First-principles data

- monoclinic Y4SnPSe2 in P2/m, monoclinic: r²SCAN+rVV10 nearest neighbours (Y–P) 2.85 Å, nearest neighbours (Y–Se) 2.91 Å, nearest neighbours (Y–Sn) 2.94 Å
- Pb2Cu(OH)4Cl2 in P4mm: r²SCAN+U+rVV10 Neel temperature 11 K, mean field temperature 22 K, Curie Weiss temperature -23 K, magnon bandwidth 11 meV, fastest magnon speed 7.2 km/s, slowest magnon speed 0.64 km/s
- RbSrZnF6 in Imma: hybrid DFT (HSE06) theoretical least direct gap 1.98 eV
- Ca6ZnIn5 in Cmmm: DFT (r2SCAN) plasma frequency 5.25 eV, rms Fermi velocity 8.21 ×10⁵ m/s, resistivity times mean free path 15.7 ×10⁻¹⁶ Ω m², lowest plasma frequency 4.20 eV, highest plasma frequency 5.71 eV, resistivity times mean free path along best axis 13.4 ×10⁻¹⁶ Ω m²
- hexagonal La3NiPt2Sn3 in P-62m, hexagonal: DFT (r2SCAN) mean Bader charge (La) 1.50 e, mean Bader charge (Ni) -0.60 e, mean Bader charge (Pt) -1.54 e, mean Bader charge (Sn) -0.27 e
- monoclinic LaRuGa2 in P2_1/m, monoclinic: DFT (r2SCAN) volume 19 Å³/atom
- monoclinic NiPd6Au2 in C2/m, monoclinic: DFT (r2SCAN) plasma frequency 4.32 eV, rms Fermi velocity 3.96 ×10⁵ m/s, resistivity times mean free path 14.9 ×10⁻¹⁶ Ω m², lowest plasma frequency 3.97 eV, highest plasma frequency 4.87 eV, resistivity times mean free path along best axis 12.7 ×10⁻¹⁶ Ω m²
- monoclinic Sr3CaTa2O9 in P2_1/c, monoclinic: DFT (r2SCAN) mean Bader basin volume (Sr) 16.4 Å³, mean Bader basin volume (Ca) 10.8 Å³, mean Bader basin volume (Ta) 9.1 Å³, mean Bader basin volume (O) 14.2 Å³